Calculated properties

r2SCAN on HSE06 geometries run on wurtzite ZnO (P63mc), Al on Zn's site next to a vacancy of Zn, charge 0, spin 1/2, about C1 symmetry, nucleus: Zn with 4 O at 1.94 to 2.00 Å, 2.0 Å from the atom with the most spin (remark: the isotropic part lacks core polarization) finished: ⁶⁷Zn isotropic hyperfine interaction A_iso = -19.3 MHz, axial component (A∥ − A_iso)/2 of the ⁶⁷Zn hyperfine tensor = -2.23 MHz
HSE06 hybrid DFT run on InGaZnO₄ (P2/m), Al_Zn-Oᵢ pair, Ga and Zn ordered in rows, charge 0, spin 1/2, about C1 symmetry, nucleus: Zn with 5 O at 2.00 to 2.22 Å, 2.38 Å from the atom with the most spin (remark: this charge is never the stable one; the isotropic part lacks core polarization) finished: ⁶⁷Zn isotropic hyperfine interaction A_iso = -7.85 MHz, axial component (A∥ − A_iso)/2 of the ⁶⁷Zn hyperfine tensor = 1.50 MHz
r2SCAN on HSE06 geometries run on diamond cubic Si (Fd3̄m), Zn_Si, charge 0, spin 1, about C3v symmetry, nucleus: Zn with 4 Si at 2.34 to 2.45 Å, part of the defect and with the most spin (remark: the ground state is unsure; sensitive to the k-mesh; the isotropic part lacks core polarization) finished: ⁶⁷Zn isotropic hyperfine interaction A_iso = -13.1 MHz, axial component (A∥ − A_iso)/2 of the ⁶⁷Zn hyperfine tensor = -4.41 MHz